DFT results

We ran HSE06 on LaLuAg2Te4 [Cmm2] and found that its computed band gap is 1.29 eV. When monoclinic MgBe2Cl6 [No. 12] is calculated with r²SCAN+rVV10, the static permittivity is 4.8. When RbBi2O2F3 [Cmcm] is calculated with r²SCAN, the energy of formation is -2.16 eV per atom. When LaRh6Be3Si [P-6m2] is calculated with r²SCAN, the net moment is 0.00 μB per atom.